When the (110) CrMn2Si surface in Fm-3m (5.9-Å-thick slab) is calculated with DFT (PBEsol) (remark: doubtful), the density of states within about 0.2 eV of the Fermi level is 0.848 states/eV per atom, the spin polarisation near the Fermi level is -27.51 % and the largest spin moment on one atom is 1.728 μB.

We ran TM on a neutral Mo interstitial in MoPt2Si3 in Pmc21 (24-atom cell, from the pure elements) (remark: doubtful: it includes the strain energy of another functional's geometry) and found that its formation energy is 4.01 eV.

We ran HISS+SOC on the (110) LaRhGe surface in I4_1md (6.1-Å-thick slab) (remark: doubtful: it includes the strain energy of another functional's geometry) and found that its surface energy is 1.01 J/m2.

We ran DFT (PBEsol) on Sn3Bi6SbAs2 in C2/m (remark: doubtful: the cell and its end members may not have kept one structure) and found that its energy of mixing from SnBi2Sb and SnBi2As in the R-3m structure is 3.581 meV/atom.

We ran r²SCAN-L on a Sn_In center in ordered PdIn0.5Ga0.5 in P6_3/mmc (substitution level 1/8) and found that its density of states within about 0.4 eV of the Fermi level is 0.282 states/eV per atom.

We ran PBEsol+DMFT on a neutral V_H center in H2MnAsO5 in C2/c (36-atom simulation cell) (remark: not the ground state) and found that its largest lasting moment of a d shell in the paramagnet is 3.916 μB and its largest instantaneous moment of a d shell is 3.995 μB.

We ran HLE16 on Ir4As4Te3Se in R3 (remark: doubtful) and found that its mean electronic relative permittivity is 21.82 and its long-wavelength refractive index (mean over directions) is 4.671.

We ran SevenNet-l3i5+D3(BJ) (machine-learned potential) on a neutral N vacancy (site 4 of 4) in Ga5AlN6 in Pmm2 (48-atom cell, from the pure elements) and found that its formation energy is 4.53 eV.

We ran hybrid DFT (HSE06) on the (001) RhPt2 surface in I4_1/amd (11.6-Å-thick slab) and found that its calculated band gap is 0.00 eV.

We ran PBEsol+DMFT on Ti4IrCo in P4/mmm and found that its largest lasting moment of a d shell in the paramagnet is 0.249 μB, its largest instantaneous moment of a d shell is 1.647 μB and its mass enhancement of the quasiparticles is 1.267.

When the (101) α″-Fe8N surface (4.1-Å-thick slab) is calculated with MEAM (force field), the surface energy is 1.99 J/m2.

We ran r²SCAN+SOC on Mo substituting for Y (site 2 of 2) in YSi3 in I4/mmm (25% Mo) and found that its density of states within about 0.4 eV of the Fermi level is 0.371 states/eV per atom.